Calculated properties

A Si atom (in C3H9Si; bonded to 3 C, and to O of the surface) of reacted SiHMe3 (split into C3H9Si (on O) and H (on Si)) on dried amorphous SiO2, with strained, exposed Si and 1.4 free OH per nm² (coverage 0.69 per nm²) was studied in r2SCAN ΔSCF on r2SCAN+rVV10 geometries (remark: not checked against measurements; one small patch, and a learned potential made the glass; the surface is metastable, as it has a lower form; other products may be lower), where its core-level Si 2p3/2 binding-energy shift (relative to Si bonded to H and 3 C in gaseous SiHMe3) equals 0.59 eV, its initial-state part of the Si 2p3/2 shift (relative to Si bonded to H and 3 C in gaseous SiHMe3) equals 1.22 eV and its final-state (screening) part of the Si 2p3/2 shift (relative to Si bonded to H and 3 C in gaseous SiHMe3) equals -0.63 eV.